First-principles data

At the DFT (r2SCAN) level, an O vacancy with added 2 H near the interface of amorphous Al2O3 on β-Ga2O3(-201) (z = 1.1 Å into amorphous Al2O3, with z = 0 at interface 1) (remark: one site in one model; a lower structure may be missing; includes a wider rearrangement of the stack; not checked against measurements) shows a passivation energy gain relative to 2 free H atoms (positive = bound), for charge +2 both with and without the added atoms of 5.27 eV and a binding energy (positive if bound) relative to 2 free H atoms (Fermi level at mid-gap of β-Ga2O3) of 5.27 eV.
According to rev-vdW-DF2, the reaction Ir(acac)(CO)2(g) + Al(CH3)3(g) → IrAl(s) + CH3C(O)CHCCH2(g) + 2/3 CH3CCH(g) + 3 CO(g) + 11/3 H2(g) (acac: acetylacetonate) (remark: this method missed its lab check, putting depositions too far uphill) has a reaction energy (electronic) of 5.15 eV, a free energy of reaction, ΔG_r, at 200 °C and a partial pressure of 1 bar for each gas of 0.30 eV, a free energy of reaction, ΔG_r, at 300 °C and a partial pressure of 1 bar for each gas of -0.52 eV and a free energy of reaction, ΔG_r, at 400 °C and a partial pressure of 1 bar for each gas of -1.34 eV.
At the ωB97M-V/SMD//B3LYP-D4 with no outer waters level, [In(C4H5NO4)(H2O)3]+ in water (octahedral, singlet, ligand bound by 1 amine N and 2 carboxyl O; ligand, in any protonation state: L-aspartate) shows a q_IAO(In) of 1.64 e, an intrinsic atomic orbital charge on the L-aspartate ligand of -1.21 e, an average H2O ligand charge (IAO) of 0.19 e and an intrinsic atomic orbital (IAO) charge of the most positive hydrogen of 0.447 e.
At the LAK on r2SCAN geometries level, an O atom (bonded to 1 In, 1 Ga and 1 Zn; to 2 In, 1 Ga and 1 Zn without the defect; 3.38 Å from the defect) at an O vacancy holding one H (charge -1; as H on metal; the missing O was bonded to 3 In and 1 Ga; nearest metals Zn at 1.4 Å, In at 1.8 Å, In at 2.3 Å, Ga at 3.0 Å and Ga at 3.5 Å) in low-density a-InGaZnO4 (ρ = 5.53 g/cm³) (remark: such values missed their lab check; a learned potential made the glass; metals trap two of the electrons, and in HSE06 such forms are almost never as stable as charge +1; includes a lasting rearrangement of the glass; the sign means little, as η is near 1) shows a ¹⁷O quadrupolar coupling constant C_Q of 3.28 MHz.